1. Ge2TiSnO6 in Fm-3m, cubic: SevenNet-0 (machine-learned potential) (remark: without LO-TO splitting) top optical phonon 905 cm⁻¹
2. NaAgBaFeV2O8 in P3m1, -1% biaxial strain in the (0001) plane: DFT (r2SCAN) (remark: doubtful: a missing or small moment may come from starting with too little spin, or none) calculated band gap 1.34 eV
3. FeGaI6 in Cm, monoclinic, at 0.5 GPa: rev-vdW-DF2 net moment 0.62 μB per atom
4. BaAgBiTe3 in P21/m, monoclinic: SCAN+rVV10 (remark: doubtful: it includes the strain energy of another functional's geometry) energy of formation -0.75 eV per atom